Computed values

Task: estimate the Boltzmann equation in the hybrid HSE06, with Hf's mass set to 118.7 result for monoclinic Ta2Hf2O9 (P2/m) (temperature: 300, grain: 20, mass of: Hf, mass: 118.7).
Answer: average lattice thermal conductivity at 300 K for a grain size of 20 nm (BTE, HSE06, atomic mass of one element changed) 5.63 W/mK

Q: What does Boltzmann equation in the hybrid HSE06, with Cu's mass set to 254 give for delafossite AlCuO2 (R-3m) (temperature: 300, grain: 20, mass of: Cu, mass: 254.0)?
A: The average lattice thermal conductivity at 300 K for a grain size of 20 nm (BTE, HSE06, atomic mass of one element changed) is 13.65 W/mK.

Task: estimate the Boltzmann equation in the hybrid HSE06, with S's mass set to 16 result for antifluorite Li2S (Fm-3m) (temperature: 300, grain: 20, mass of: S, mass: 16.0).
Answer: average lattice thermal conductivity at 300 K for a grain size of 20 nm (BTE, HSE06, atomic mass of one element changed) 7.86 W/mK

Task: estimate the Boltzmann equation in the hybrid HSE06, with Li's mass set to 1 result for LiBO2 (I-42d) (temperature: 300, grain: 20, mass of: Li, mass: 1.0).
Answer: average lattice thermal conductivity at 300 K for a grain size of 20 nm (BTE, HSE06, atomic mass of one element changed) 18.02 W/mK